Calculated properties

fragmentation of an isolated RhCl(CO) molecule into RhCl⁻ and CO upon electron attachment
functional: PBE0-D3(BJ)//ωB97X-D3(BJ)
remark: not checked against measurements; a ground state's spin is unsure
thermochemical reaction threshold ΔE(0 K): 0.58 eV

clean Cu(111) surface, trihydrido(trimethylamine)aluminium adsorbed, 0.88 nm² cell
functional: RPBE//r²SCAN+rVV10
remark: not checked against measurements
molecular adsorption energy (negative if bound): -0.43 eV

amorphous InGaZnO4 of low density (4.75 g/cm³), O atom (of those within 4 Å) whose 1s level changes most at an O vacancy holding one H (charge -1; with two electrons trapped on metals)
functional: HSE06 ΔSCF on r²SCAN geometries
remark: not checked against measurements; a learned potential made the glass; some sites may ionize in a larger cell; some sites aren't minima in HSE06; some sites include a lasting rearrangement of the glass; most sites are probably less stable than at charge +1
1σ scatter in ΔEB(O 1s) over 24 sites: 0.43 eV

Zn(hfac) adsorbed on Ru(0001), hfac: hexafluoroacetylacetonate
functional: rev-vdW-DF2
remark: this method missed its lab check; some starts fell apart, so it may be short-lived
formation energy w.r.t. Zn(s) + H2O(g) + CH4(g) + HF(g) + H2(g): 7.22 eV